Calculated properties

With PBEsol, we obtain for Fe₂InMoN (#123) a density of states N(E) averaged over approximately EF ± 0.2 eV of 0.573 states/eV per atom, a near-EF spin polarization of -59.59 %, a G_Hill of 114.6 GPa, an aggregate Young's modulus Y (VRH) of 293.1 GPa, an elastic stiffness c11 of 355.3 GPa and an elastic stiffness c12 of 169.8 GPa.